| Formula | Case | Method | Remark | Shortest bond from adsorbate Cu to surface Cu [Å] | Shortest bond from adsorbate Cu to surface Al [Å] | Shortest bond from adsorbate I to surface Cu [Å] | Cu-I bond length within the adsorbate [Å] |
|---|---|---|---|---|---|---|---|
| CuI adsorbed on Al-terminated θ-CuAl2(001) precovered with 21.9 Cu per nm² | 1.46 nm² cell | rev-vdW-DF2 | the surface itself rearranges; the layer rearranges into a lower form than its reference; an adsorbed state may be short-lived; it may split as it lands; the layer has a lower arrangement that the search missed; the layer is metastable | 2.42 | 2.70 | 2.66 | 2.69 |